Computed values

Task: estimate the HSE06 on r²SCAN geometries result for an O atom (bonded to 1 In, 1 Ga and 2 Zn; 2.84 Å from the defect) at an O vacancy holding one H (charge +1; as H on metal; the missing O was bonded to 1 Ga and 2 Zn; nearest metals Ga at 1.8 Å, Zn at 2.0 Å, Zn at 2.5 Å, Zn at 3.5 Å and Zn at 3.7 Å) in a-InGaZnO (In:Ga:Zn = 1:1:2) (remark: such values missed their lab check; a learned potential made the glass).
Answer: quadrupole coupling C_Q of ¹⁷O -3.27 MHz

Task: estimate the DFT-PBEsol result for Al/Sb co-substituted rutile TiO₂ (1 Al and 1 Sb per 8 f.u., each replacing one Ti) (lowest-energy configuration found, relaxed to zero stress, space group Cm, parent rutile axes with a ≤ b) (remark: the same calculation in r2SCAN+rVV10 missed its lab check; functionals disagree on whether it's polar; the cell is polar, so this may be a frozen ferroelectric's response; undoped rutile TiO2 comes out much too soft).
Answer: soft-mode frequency along a 33 cm-1, soft-mode frequency along b 33 cm-1, soft-mode frequency along c 33 cm-1, soft-mode share of the ionic permittivity along a 0.33, soft-mode share of the ionic permittivity along b 0.33 and soft-mode share of the ionic permittivity along c 0.15

Task: estimate the PBE0-D3(BJ) result for gaseous VOBr3.
Answer: V-O distance (centre to ligand) 1.539 Å, V-Br distance (centre to ligand) 2.276 Å, intrinsic atomic orbital charge on the central V 1.12 e and Bader charge on the central V 1.91 e

Q: What does PBE0-D3(BJ)/SMD//B3LYP-D4 give for Zr–O bond cleavage in Zr(OH)₃-OZr(OH)₃ (a cluster model of ZrO₂) by HF in aqueous solution (extra explicit waters: 3, etchant: 1 M, path: new group binds to the metal first) (remark: this method missed its lab check; includes the metal's uptake of water; the metal may hold too few waters; forms with a further bridge, which can be much lower, were left out)?
A: The Gibbs energy of the reactant complex relative to the separated reactants (25 °C) is -48.0 kJ/mol, the Gibbs energy of the first transition state relative to the separated reactants (Zr-F forms, 25 °C) is -28.1 kJ/mol, the Gibbs energy of the intermediate relative to the separated reactants (with the bond whole and a new group other than water on the metal, 25 °C) is -94.0 kJ/mol, the Gibbs energy of the second transition state relative to the separated reactants (Zr-O breaks, 25 °C) is -49.0 kJ/mol and the Gibbs energy of the product complex relative to the separated reactants (25 °C) is -68.7 kJ/mol.

Task: estimate the r²SCAN+rVV10 result for the reaction O-H* + WCl5 → O-WCl4* + HCl at a full inhibitor layer of bis(dimethylamino)dimethylsilane (bound by SiMe2(NMe2)2 + H* → SiC4H12N* + C2H7N; 2.1 per nm²) on amorphous SiO₂ film surface with an areal OH density of 4.1/nm² (A = 1.45 nm² per cell) (remark: not checked against measurements; an unconfirmed saddle; one patch of a glass that a learned potential made; the slab has a lower form).
Answer: transition-state energy (relative to the separated reactants) 0.01 eV, activation barrier (from the adsorbed state) 1.12 eV and shift of the transition-state energy by the inhibitor (inhibited less uninhibited surface, each at its best site) 0.56 eV

Task: estimate the DFT-PBEsol result for Pca2₁ HfO₂ with 12.5% La on cation sites and 6.25% F on anion sites (zero external stress, one special quasi-random Hf₂₈La₄O₆₀F₄ cell, domain-wall-free switching with interchange of the spacer and polar layers) (remark: the same calculation in r2SCAN+rVV10 missed its lab check; another path to the same state is lower; real films switch at far lower fields).
Answer: intrinsic coercive field from the path's steepest slope (forward) 15.0 MV/cm and intrinsic coercive field from the path's steepest slope (backward) 6.1 MV/cm

Task: estimate the PBE0-D3(BJ)/SMD//B3LYP-D4 with no outer waters result for the aqueous conversion of [Ce(OH)3(H2O)4]⁺ (pentagonal bipyramidal, singlet) to [Ce(OH)3(H2O)3]⁺ (octahedral, singlet) (equation balanced using liquid H2O) (remark: not checked against measurements).
Answer: standard Gibbs energy change at 25 °C -6.0 kJ/mol

Q: What does HISS + transition-state theory with a kT/h prefactor give for an O vacancy near the interface of amorphous HfO2 on amorphous In3GaZn2O8 (2.0 Å into the amorphous HfO2 from interface 1, total charge +1, reaction: H in the O vacancy → the vacancy + H on a nearby anion) (remark: one path at one site in one model; not checked against measurements)?
A: The log10 of the zero-point-corrected forward rate per second (at 125 °C) is -14.1 and the log10 of the zero-point-corrected forward rate per second (at 400 °C) is -2.8.